[MS0] thortveitite (Sc2Si2O7), substitutional Ta on the Sc site, site fraction 1/6: net spin moment of the cell = 1.999 μB, largest spin moment on one atom = 1.345 μB
[r2SCAN] Ga4Al4P5As3 [No. 25], neutral P-on-Ga antisite (site 2 of 4), cell size N_atoms = 32 (remark: doubtful): net spin moment of the cell = 0.220 μB, largest spin moment on one atom = 0.028 μB
[PBEsol] wurtzite-stannite Cu2ZnGeS4 [No. 31], substitutional Pt on the Cu site, site fraction 1/8: net spin moment of the cell = 0.999 μB, largest spin moment on one atom = 0.269 μB
[r2SCAN+D3(BJ)] demicheleite-(Cl) (BiSCl), substitutional Sb on the S site, doped with 12.5% antimony: net spin moment of the cell = 0.998 μB, largest spin moment on one atom = 0.199 μB
[BLYP+D3(BJ)] Ag4Cl3Br [I-42m], Te substituting for Cl (site 2 of 2), 1 in 12 (remark: doubtful): net spin moment of the cell = 0.333 μB, largest spin moment on one atom = 0.128 μB
[r2SCAN+rVV10] Hf4ZrS4Se6, Sb substituting for Se (site 4 of 6) in a sheet, 16.7% Sb (remark: doubtful): net spin moment of the cell = 0.254 μB, largest spin moment on one atom = 0.073 μB
[PBEsol] PbTl2OsO6 [No. 148], substitutional Zr on the Tl site, site fraction 1/6 (remark: doubtful: the moment doesn't fit the electron count, so bands are partly filled on this k-mesh): net spin moment of the cell = 0.689 μB, largest spin moment on one atom = 0.363 μB
[PBEsol] CsCl-type RhAl, substitutional Ru on the Al site, doped with 6.25% ruthenium (remark: doubtful): net spin moment of the cell = 1.913 μB, largest spin moment on one atom = 1.060 μB
[rVV10] MoSeTe [P-3m1], neutral Se vacancy (site 2 of 2), 36-atom cell (remark: doubtful): net spin moment of the cell = 0.114 μB, largest spin moment on one atom = 0.029 μB
[LDA] fluorite CaF2, substitutional W on the Ca site, site fraction 1/8: net spin moment of the cell = 4.001 μB, largest spin moment on one atom = 2.982 μB
[r2SCAN+D3(BJ)-ATM] SrYBS4 [No. 11], neutral S-on-B antisite, cell size N_atoms = 28: net spin moment of the cell = 1 μB, largest spin moment on one atom = 0.210 μB
[OFR2] HfPt2S3Se3 [P3m1], Br substituting for S (site 1 of 3), 1 in 12 (remark: doubtful): net spin moment of the cell = 0.988 μB, largest spin moment on one atom = 0.142 μB
[LDA] tetragonal SiS2 [I-42d], Rh substituting for Si, 1 in 8: net spin moment of the cell = 1 μB, largest spin moment on one atom = 0.419 μB
[r2SCAN] MgSiO3 post-perovskite, substitutional Cr on the Si site, doped with 8.33% chromium: net spin moment of the cell = 2 μB, largest spin moment on one atom = 1.826 μB
[r2SCAN] CaMn2Bi2 [No. 164], neutral vacant Bi site, cell size N_atoms = 30: net spin moment of the cell = 1 μB, largest spin moment on one atom = 4.550 μB
[PBEsol] Ga3NPAs [No. 156], neutral H interstitial defect, cell size N_atoms = 48 (remark: doubtful: the moment doesn't fit the electron count, so bands are partly filled on this k-mesh): net spin moment of the cell = 0.615 μB, largest spin moment on one atom = 0.033 μB